Calculated properties

DFT-r2SCAN gives the (0001) face of Sr6Pd2Au (space group P-31m) (3 Sr termination above 2 Pd) a work function of 2.6 eV.

DFT-r2SCAN predicts that the (1 1 4) face of ZrNi2Al5 (space group I4/mmm) (2 Al termination above Ni) has a work function of 4.5 eV.

DFT-r2SCAN predicts that the (1 0 0) face of Sc4MgPd5 (space group P4/mmm) (5 Pd termination above Sc4Mg) has a work function of 4.5 eV.

DFT-r2SCAN gives the (010) surface of HfTi5C5 (space group C2/m) (ending in HfTi5C5 over HfTi5C5) a work function of 4.0 eV.

DFT-r2SCAN gives the (0 0 1) face of Cu3Si (space group Pmmn) (Cu termination above Si) a work function of 4.7 eV.

DFT-r2SCAN gives the (1 0 1) face of CaBe2Ge2-type SrPd2Sb2 (Sr termination above PdSb) a work function of 3.3 eV.

DFT-r2SCAN gives the (0001) surface of TmAgSi (space group P-62m) (ending in Tm3Si over Ag3Si2) a work function of 3.8 eV.

DFT-r2SCAN gives the (0 0 1) face of TbRh2B2C (space group I4/mmm) (TbC termination above B) a work function of 3.7 eV.